DFT results

optB88-vdW//rev-vdW-DF2 predicts that N2_ad → 2 N_ad on Mo(110) with a preadsorbed B layer of 23.2 atoms nm⁻² (1.12 nm² cell) (remark: the same calculation in rev-vdW-DF2 missed its lab check on clean surfaces' barriers) has an activation energy (E_a) relative to the adsorbed reactant state of 0.16 eV, a reverse activation barrier from the separately adsorbed products of 2.42 eV, an energy of the activated complex relative to the reactant in the gas phase of -0.42 eV and an E_TS(covered) − E_TS(clean), both relative to the gas phase of 0.51 eV. rev-vdW-DF2 predicts that the NO(a) → N(a) + O(a) dissociation step on the Ru(10-15) facet (remark: this method missed its lab check) has an activation energy (E_a) relative to the adsorbed reactant state of 0.03 eV. rev-vdW-DF2 gives the reaction BH2F* → BHF* + H* on Rh(111) (remark: this method missed its lab check; the path may rise further; only an estimate, as no saddle converged; further bonds break past the saddle) an activation energy (E_a) relative to the adsorbed reactant state of 0.00 eV and an energy of the activated complex relative to the reactant in the gas phase of -0.10 eV. optB88-vdW//rev-vdW-DF2 gives the reaction Mo(Cp)* → Mo(cyclo[CCHCHCHCH])* + H* on Si-terminated hexagonal MoSi2(10-11) (remark: the same calculation in rev-vdW-DF2 missed its lab check) an activation energy (E_a) relative to the adsorbed reactant state of 1.81 eV.